First-principles data

1. amorphous SiO2 surface bearing 4.1 OH groups per nm², MoOF4 adsorbed on a full inhibitor layer of acetic acid (bound by AcOH + OH* → C2H3O2* + H2O; 3.4 per nm²), less one molecule per cell,, surface cell area 1.45 nm², p = 10 Pa: transition-state theory on optB88-vdW//r²SCAN+rVV10 (remark: not checked against measurements; one patch of a glass that a learned potential made; the slab has a lower form; with estimated vibrations) base-10 logarithm of the equilibrium fractional coverage of the intact adsorbate at 400 °C, without reactions -6.2